Computed values

Q: What does SCAN give for ordered W₀.₇₅Mo₀.₂₅Si₂ (space group C2/m)?
A: The density of states N(E) averaged over approximately EF ± 0.4 eV is 0.093 states/eV per atom.

Q: What does PBE+D3(BJ) give for 4Hc-TaSe₂ (remark: doubtful)?
A: The density of states N(E) averaged over approximately EF ± 0.4 eV is 0.653 states/eV per atom.